Compound & Space group & Functional & Computed least direct gap [eV] & Computed band gap with spin-orbit coupling [eV] & Computed least direct gap with spin-orbit coupling [eV] \\
\hline
SrCaHfTiO$_6$ & F-43m & HSE06 hybrid DFT & 4.14 & 4.11 & 4.11 \\
NaLuTe$_2$ & R-3m & HSE06 hybrid DFT & 3.22 & 1.54 & 2.79 \\